First-principles data

Calculations on intermetallic YAgAl [P63/mmc] (cell parameters taken from YZnAl) with PBEsol yield a D(E) averaged from about 0.2 eV below to about 0.2 eV above EF of 0.657 states/eV per atom. Calculations on MgBeMn4Se6 (magnesium beryllium manganese selenide) [P3m1] with HSE06 yield a largest local spin magnetic moment μ_spin of 4.545 μ_B. With SOGGA, we obtain for lithium gallium disulfide (LiGaS2) [Amm2] (remark: doubtful) a harmonic average of the effective mass of holes over crystal directions of 1.424 m_0. With vdW-DF, we obtain for Zr4Ti2MoBi [Amm2] a D(E) averaged from about 0.2 eV below to about 0.2 eV above EF of 0.868 states/eV per atom. With MS1, we obtain for intermetallic Sc4ZrHg [P4/mmm] (remark: doubtful: it includes the strain energy of another functional's geometry) a heat of formation of -0.2 eV/atom. With LDA, we obtain for TiSiO4 [Cmmm] a theoretical bandgap of 1.0 eV. With r²SCAN, we obtain for intermetallic Ti6PtAl2 [P-62m] a calculated density of 5.887 g cm⁻³, a mean nearest-neighbor separation of 2.681 Å, a unit-cell parameter a of 7.513 Å, a unit cell dimension c of 3.094 Å and a mean first-shell distance at the Ti site of 2.931 Å. Calculations on Nb2Ti3V4 [P-3m1] (-1% biaxial strain in the (0001) plane) with HISS yield an average volume per atom of 15 Å3/atom. With M11, we obtain for B2 Ge1 N4 Zn1 [I-42m] a theoretical direct band gap of 10.14 eV. Calculations on Ge1 Mg1 O2 [I4mm] with MACE-MPA-0+D3(BJ) (machine-learned potential) yield a heat of formation of -1.9 eV/atom. Calculations on intermetallic NiAgCu6 [Pmm2] with r²SCAN yield a unit-cell parameter a of 2.616 Å, a b-axis lattice constant of 8.406 Å, a unit cell dimension c of 4.398 Å, a calculated density of 9.404 g cm⁻³, a mean nearest-neighbor separation of 2.504 Å and a shortest Ni–neighbor distance in the first coordination shell of 2.469 Å. With LDA, we obtain for Ru2PtAgAl6 [Amm2] a D(E) averaged from about 0.2 eV below to about 0.2 eV above EF of 0.165 states/eV per atom.